DFT-r2SCAN predicts that NiPd5 (space group C2/m) has a crystal density of 11.33 g cm⁻³, an E_hull (compound itself excluded from the hull) of 18 meV/atom, a cohesion energy of 4.19 eV/atom and a density of states at the Fermi energy of 0.86 per eV per atom. DFT-r2SCAN gives Cs3AuIn6 (space group Pm-3m) a magnetic moment per atom of 0.00 μB/atom. r2SCAN+U predicts that Cu8Cr4Ge7O24 (space group P2/m) has an energy gain ΔE of the spin-spiral (SS) state vs. the lowest collinear state of 1.2 meV per magnetic atom and an angular deviation δθ from collinearity for the nearest twisted spin pair in the magnetic spiral of 78 °. DFT-HSE06 gives Zr2TiMo4Se14 (space group P312) a calculated energy band gap of 0.68 eV. DFT-r2SCAN predicts that BaMgZnP2 (space group Pnma) has a formation energy of -0.95 eV/atom. r2SCAN+U+rVV10 predicts that Sn2Sb2O6(C2O4) (space group C2/m) has a magnetic moment per atom of 0.00 μB/atom. DFT-r2SCAN predicts that KBa5Hf4OsTcO18 (space group P2/m) has an energy gain ΔE of the spin-spiral (SS) state vs. the lowest collinear state of 4.9 meV per magnetic atom, a spin-spiral rotation angle per unit length of 177 ° per nm, a spin-spiral period of 20 Å and an angular deviation δθ from collinearity for the nearest twisted spin pair in the magnetic spiral of 77 °. r2SCAN+rVV10 predicts that ScInSb2 (space group P2/m) has a magnetic moment per atom of 0.00 μB/atom. r2SCAN with spin-orbit coupling, self-consistent predicts that WFe6Si (space group P4/mmm) has a MCA constant K from self-consistent r2SCAN calculations of 3.18 MJ/m³ and a self-consistent r2SCAN magnetic anisotropy energy per magnetic atom of 0.310 meV. DFT-r2SCAN gives Ba2Ru2ZnSb4 (space group Cm) a crystal density of 6.93 g cm⁻³, an E_hull (compound itself excluded from the hull) of 78 meV/atom, a cohesion energy of 3.76 eV/atom and a density of states at the Fermi energy of 0.22 per eV per atom. DFT-r2SCAN predicts that Ga8GeAs6Te (space group F-43m) has a magnetic moment per atom of 0.00 μB/atom. r2SCAN+U gives FeTi2O6 (space group P4_2/mnm) a K0 of 198 GPa. DFT-r2SCAN predicts that the (110) surface of Fe4Pt2CuGa (space group I4/mmm) has a γ_surf of 2.04 J m-2. r2SCAN+rVV10 gives YRuGaSb3 (space group R3m) a crystal density of 7.14 g cm⁻³, an E_hull (compound itself excluded from the hull) of 340 meV/atom, a cohesion energy of 4.07 eV/atom and a density of states at the Fermi energy of 0.45 per eV per atom. r2SCANh predicts that monoclinic Pb3(PO4)2 (space group C2/c) has a calculated energy band gap of 4.82 eV. r2SCAN+rVV10 predicts that Ge2MoS7 (space group P21/m) (remark: the magnetic order is undecided) has a magnetic moment per atom of 0.00 μB/atom. r2SCAN+U predicts that LaCo2F7 (space group Pnma) has a magnetic moment per atom of 0.00 μB/atom. DFT-HSE06 gives Cs2ErInBr6 (space group Fm-3m) (remark: 4f levels left out) a calculated energy band gap of 3.50 eV. r2SCAN+rVV10 gives AgMoPO4F2 (space group P-1) a magnetic moment per atom of 0.00 μB/atom. r2SCAN+rVV10 gives ScTaO3S (space group P4/nmm) a formation energy of -2.85 eV/atom. r2SCAN+rVV10 predicts that BiPtAlSe4 (space group Pm) has a formation energy of -0.50 eV/atom. DFT-r2SCAN gives TiMoAl2 (space group Pmmm) a magnetic moment per atom of 0.00 μB/atom. DFT-HSE06 gives ordered Mg0.5Zn0.5Se (space group R3m) a formation energy of -1.13 eV/atom. r2SCAN+rVV10 gives MoMn7As6 (space group C2/m) a formation energy of -0.41 eV/atom. r2SCAN+U predicts that K9Co7O16 (space group C2) has a magnetic moment per atom of 0.19 μB/atom. DFT-r2SCAN predicts that the Mn2VO5 (1 0 -1) surface (space group C2/c) has a γ_surf of 0.79 J m-2. DFT-r2SCAN predicts that Li4IrO4 (space group P2/c) (remark: the magnetic order is undecided) has a magnetic moment per atom of 0.11 μB/atom. PBEsol+DMFT at 600 K with a fixed double counting predicts that Ti3VC4 (space group Cmmm) has a relative DMFT spectral weight of the magnetic ions at the poorer gap edge (taken as 0 for no gap or a gap set by a wide band) of 0.00 %. r2SCAN+rVV10 predicts that AgZn3ScSe5 (space group P3m1) has a calculated energy band gap of 1.28 eV. DFT-r2SCAN gives the Ni3Pt4 (10-11) surface (space group R3) a γ_surf of 2.11 J m-2. DFT-r2SCAN predicts that the TaNiSn (1 1 0) surface (space group F-43m) (treated as non-magnetic) has a WF of 4.72 eV. r2SCAN+rVV10 predicts that MgBeS2 (space group Pna2_1) has a formation energy of -1.40 eV/atom.